First-principles data

Task: estimate the DFT (r2SCAN) result for Sr2InTaO6 (space group P21/c) (at 300 K).
Answer: median mean free path of heat-carrying phonons 26 nm, median phonon group velocity (heat-carrying modes) 2.8 km/s and median lifetime of heat-carrying phonons 8.3 ps

Q: What does r2SCAN+U give for BaNiF4 (space group Cmc21) (absolute temperature 300 K)?
A: The median mean free path of heat-carrying phonons is 24 nm, the median phonon group velocity (heat-carrying modes) is 2.4 km/s and the median lifetime of heat-carrying phonons is 7.7 ps.

Task: estimate the DFT (r2SCAN) result for α-Ta5Si3 (space group I4/mcm) (at 300 K).
Answer: median mean free path of heat-carrying phonons 90 nm, median phonon group velocity (heat-carrying modes) 2.9 km/s and median lifetime of heat-carrying phonons 28 ps

Q: What does DFT (r2SCAN) give for Ca3(BO3)P (space group P63/mmc) (at 300 K)?
A: The median mean free path of heat-carrying phonons is 14 nm, the median phonon group velocity (heat-carrying modes) is 3.5 km/s and the median lifetime of heat-carrying phonons is 4.5 ps.

Q: What does DFT (r2SCAN) give for CaSnB2S6 (space group R-3) (absolute temperature 600 K)?
A: The median mean free path of heat-carrying phonons is 16 nm, the median phonon group velocity (heat-carrying modes) is 2.7 km/s and the median lifetime of heat-carrying phonons is 5.2 ps.

Task: estimate the DFT (r2SCAN) result for B2 MnNi (absolute temperature 300 K).
Answer: median mean free path of heat-carrying phonons 30 nm, median phonon group velocity (heat-carrying modes) 2.9 km/s and median lifetime of heat-carrying phonons 11 ps

Task: estimate the r2SCAN+rVV10 result for α-SnTe (absolute temperature 300 K) (remark: These force constants put the top of the spectrum at 143 cm⁻¹, where frozen waves give 133, so the fit is doubtful).
Answer: median mean free path of heat-carrying phonons 6.5 nm, median phonon group velocity (heat-carrying modes) 1.7 km/s and median lifetime of heat-carrying phonons 3.6 ps

Q: What does r2SCAN+rVV10 give for ZnIn2TeSe3 (space group P1) (absolute temperature 300 K)?
A: The median mean free path of heat-carrying phonons is 74 nm, the median phonon group velocity (heat-carrying modes) is 1.8 km/s and the median lifetime of heat-carrying phonons is 37 ps.

Task: estimate the DFT (r2SCAN) result for Cr2ZrS4 (space group C2/m) (absolute temperature 300 K).
Answer: median mean free path of heat-carrying phonons 31 nm, median phonon group velocity (heat-carrying modes) 3.2 km/s and median lifetime of heat-carrying phonons 8.6 ps

Q: What does r2SCAN+U give for α-Cr2O3 (absolute temperature 300 K)?
A: The median mean free path of heat-carrying phonons is 120 nm, the median phonon group velocity (heat-carrying modes) is 4.4 km/s and the median lifetime of heat-carrying phonons is 25 ps.

Task: estimate the r2SCAN+rVV10 result for SrCaMgAsP (space group Cmc21) (absolute temperature 600 K).
Answer: median mean free path of heat-carrying phonons 16 nm, median phonon group velocity (heat-carrying modes) 2.8 km/s and median lifetime of heat-carrying phonons 4.7 ps

Task: estimate the DFT (r2SCAN) result for La4O4SeS2 (space group Amm2) (at 600 K).
Answer: median mean free path of heat-carrying phonons 16 nm, median phonon group velocity (heat-carrying modes) 2.5 km/s and median lifetime of heat-carrying phonons 6.4 ps

Task: estimate the r2SCAN+rVV10 result for WO2F2 (space group Cmcm) (absolute temperature 300 K).
Answer: median mean free path of heat-carrying phonons 8.4 nm, median phonon group velocity (heat-carrying modes) 2.8 km/s and median lifetime of heat-carrying phonons 2.5 ps

Q: What does r2SCAN+U give for ZnCo2F6 (space group P-31m) (absolute temperature 300 K)?
A: The median mean free path of heat-carrying phonons is 19 nm, the median phonon group velocity (heat-carrying modes) is 2.8 km/s and the median lifetime of heat-carrying phonons is 5.7 ps.

Task: estimate the r2SCAN+U result for Sr2FePdO6 (space group R-3) (absolute temperature 300 K) (remark: These force constants put the top of the spectrum at 605 cm⁻¹, where frozen waves give 657, so the fit is doubtful).
Answer: median mean free path of heat-carrying phonons 1.6 nm, median phonon group velocity (heat-carrying modes) 2.2 km/s and median lifetime of heat-carrying phonons 0.73 ps

Task: estimate the r2SCAN+U result for AgPdCrO4 (space group Imma) (absolute temperature 600 K).
Answer: median mean free path of heat-carrying phonons 5.0 nm, median phonon group velocity (heat-carrying modes) 2.3 km/s and median lifetime of heat-carrying phonons 2.2 ps

Q: What does r2SCAN+U give for Mg14ZnMnO16 (space group Pmmm) (absolute temperature 600 K)?
A: The median mean free path of heat-carrying phonons is 88 nm, the median phonon group velocity (heat-carrying modes) is 5.8 km/s and the median lifetime of heat-carrying phonons is 17 ps.

Q: What does r2SCAN+U give for NiCoGeO4 (space group Imma) (absolute temperature 600 K)?
A: The median mean free path of heat-carrying phonons is 52 nm, the median phonon group velocity (heat-carrying modes) is 3.7 km/s and the median lifetime of heat-carrying phonons is 12 ps.

Task: estimate the r2SCAN+U result for wolframite-type NiMoO4 (space group P2/c) (absolute temperature 300 K).
Answer: median mean free path of heat-carrying phonons 24 nm, median phonon group velocity (heat-carrying modes) 3.5 km/s and median lifetime of heat-carrying phonons 6.3 ps

Task: estimate the r2SCAN+rVV10 result for Sr3As4 (space group Fdd2) (absolute temperature 300 K).
Answer: median mean free path of heat-carrying phonons 31 nm, median phonon group velocity (heat-carrying modes) 2.1 km/s and median lifetime of heat-carrying phonons 14 ps

Q: What does DFT (r2SCAN) give for AgCd2AlS4 (space group I-42m) (absolute temperature 300 K)?
A: The median mean free path of heat-carrying phonons is 72 nm, the median phonon group velocity (heat-carrying modes) is 2.0 km/s and the median lifetime of heat-carrying phonons is 34 ps.

Task: estimate the DFT (r2SCAN) result for CuScF5 (space group C2/c) (absolute temperature 300 K).
Answer: median mean free path of heat-carrying phonons 4.3 nm, median phonon group velocity (heat-carrying modes) 2.8 km/s and median lifetime of heat-carrying phonons 1.8 ps

Task: estimate the r2SCAN+rVV10 result for Sr4TeS3 (space group R-3m) (at 300 K).
Answer: median mean free path of heat-carrying phonons 26 nm, median phonon group velocity (heat-carrying modes) 2.2 km/s and median lifetime of heat-carrying phonons 12 ps

Task: estimate the DFT (r2SCAN) result for CaZnPF (space group P4/nmm) (absolute temperature 300 K).
Answer: median mean free path of heat-carrying phonons 19 nm, median phonon group velocity (heat-carrying modes) 2.6 km/s and median lifetime of heat-carrying phonons 7.5 ps

Q: What does r2SCAN+U give for CrSnO2 (space group P63/mmc) (absolute temperature 600 K)?
A: The median mean free path of heat-carrying phonons is 14 nm, the median phonon group velocity (heat-carrying modes) is 4.4 km/s and the median lifetime of heat-carrying phonons is 3.0 ps.

Task: estimate the r2SCAN+U result for CuCr3O8 (space group C2/m) (at 600 K).
Answer: median mean free path of heat-carrying phonons 3.2 nm, median phonon group velocity (heat-carrying modes) 2.9 km/s and median lifetime of heat-carrying phonons 1.1 ps

Q: What does DFT (r2SCAN) give for Sr2Pt3O9 (space group I23) (absolute temperature 300 K)?
A: The median mean free path of heat-carrying phonons is 54 nm, the median phonon group velocity (heat-carrying modes) is 2.3 km/s and the median lifetime of heat-carrying phonons is 21 ps.

Task: estimate the r2SCAN+rVV10 result for BaTeSe (space group Cc) (absolute temperature 300 K).
Answer: median mean free path of heat-carrying phonons 13 nm, median phonon group velocity (heat-carrying modes) 1.4 km/s and median lifetime of heat-carrying phonons 7.4 ps

Task: estimate the r2SCAN+rVV10 result for CdInSbTe (space group R3m) (at 600 K).
Answer: median mean free path of heat-carrying phonons 44 nm, median phonon group velocity (heat-carrying modes) 1.7 km/s and median lifetime of heat-carrying phonons 21 ps

Q: What does r2SCAN+U give for Ni2GaSbO6 (space group R3) (absolute temperature 300 K)?
A: The median mean free path of heat-carrying phonons is 71 nm, the median phonon group velocity (heat-carrying modes) is 3.7 km/s and the median lifetime of heat-carrying phonons is 17 ps.

Task: estimate the r2SCAN+rVV10 result for γ-MgAgSb (absolute temperature 300 K).
Answer: median mean free path of heat-carrying phonons 25 nm, median phonon group velocity (heat-carrying modes) 2.3 km/s and median lifetime of heat-carrying phonons 12 ps

Task: estimate the r2SCAN+U result for MnOF (space group P41212) (at 300 K).
Answer: median mean free path of heat-carrying phonons 26 nm, median phonon group velocity (heat-carrying modes) 3.6 km/s and median lifetime of heat-carrying phonons 6.0 ps